First-principles data

| Crystal | Space group | Theory | Volumetric mass density [g/cm^3] | Decomposition energy (negative if stable) [meV per atom] | Energy of cohesion [eV atom⁻¹] | Fermi-level density of states [per eV per atom] |
|---|---|---|---|---|---|---|
| Sc3Tl | #221 | r²SCAN | 6.10 | 8 | 3.82 | 0.62 |